- Sm$_2$O$_2$S(0001)/Ga$_2$Te$_5$(100) interface: r²SCAN+rVV10 W$_{sep}$ 0.32 J/m^2, shortest interatomic distance across the interface 3.23 Å, dipole potential step across the interface 0.11 eV
- NdZn(100)/YPt$_3$(100) interface: r²SCAN+rVV10 W$_{sep}$ 4.40 J/m^2, shortest interatomic distance across the interface 2.38 Å, ΔΦ (NdZn relative to YPt$_3$) -1.18 eV
- S in place of Si at the interface of CoSi2(111) on Si(111), type A, 1.95×10¹⁴ per cm²: DFT-r2SCAN (remark: a nearly equal site gives another shift; the contact is strongly strained; a lone dopant may differ; an idealized interface; this method failed its lab check) substitutional impurity energy on the cobalt site in the bulk region of CoSi$_2$, referenced to the principal interface site 0.24 eV, substitutional impurity energy on the silicon site in the bulk region of CoSi$_2$, referenced to the principal interface site 0.26 eV
- PdSi(011) contact on Sr$_3$P$_4$(010): r²SCAN+rVV10 with HSE06 band edges (remark: this method failed a lab check: a barrier's change between two metals on one substrate) barrier height Φ$_{Bn}$ 0.98 eV, barrier height Φ$_{Bp}$ 0.53 eV